Calculations on Ni1 Pt2 Zn1 [I4/mmm] (ferromagnetic (110) planes stacked antiferromagnetically) with HSE06 yield a theoretical bandgap energy of 0.00 eV.